formula	system	theory	remark	initial-state Al 2p core-level binding-energy shift relative to the perfect crystal (single atom 2.9 Å from the defect center, lower value of the 2 inequivalent sites at that distance) [eV]	initial-state ΔE$_B$(Al 2p) w.r.t. perfect crystal (avg. of 2 atoms at r = 2.9 Å from defect center, higher-valued of 2 site types at this r) [eV]	initial-state Al 2p core-level binding-energy shift relative to the perfect crystal, averaged over 2 atoms 3.1 Å from the defect center [eV]	initial-state shift in Al 2p core-electron binding energy (ΔCEBE) from its perfect-crystal value, for a single atom 3.2 Å from the defect center [eV]	initial-state Al 2p core-level binding-energy shift relative to the perfect crystal, averaged over 2 atoms 3.5 Å from the defect center [eV]	initial-state Al 2p core-level binding-energy shift relative to the perfect crystal, averaged over 2 atoms 3.7 Å from the defect center [eV]
2H-AlN	vacancy–beryllium defect pair ($\mathrm{V_{N}}$–$\mathrm{Be_{Al}}$), charge +2	r²SCAN	such values missed their lab check, which had only other elements	0.95	1.71	0.64	1.33	0.57	0.57